In experiments on unstrained Ta2Ge (phase not stated), the resistivity is 330 μΩ cm (298 K). At the PBEsol level, Ta$_{2}$Ge [I4/mcm, No. 140] (on the lattice of Hf2Ge) shows a basal-plane resistivity due to electron-phonon scattering at 300 K of 133.8 uOhm cm, an e-ph resistivity at 300 K (I ∥ c) of 73.79 uOhm cm, a λ$_{ep}$ of 1.032 and a mean free path of electrons at 300 K of 1.685 nm. According to QSGW, LaPtAsO6 [P312] (on the lattice of LaPtSbO6) has a calculated minimum direct energy gap of 4.999 eV.